Simulation summary

[PBEsol] A15 Nb3Pt in Pm-3n: formation energy = -0.4 eV/atom
[SevenNet-0 (machine-learned potential)] SrZrSbPO8 in Cm: formation energy = -2.4 eV/atom
[PET-OMat-S (machine-learned potential)] hafnium gold nitride Hf3AuN in Pm-3m: formation energy = -1.0 eV/atom
[LDA] Pu-Ga compound PuGa in Pm-3m: formation energy = -0.3 eV/atom